Calculated properties

Calculations on ordered MoS0.75Se1.25 (P3m1) with LDA (remark: doubtful: it includes the strain energy of another functional's geometry) yield a formation enthalpy of -0.9 eV per atom.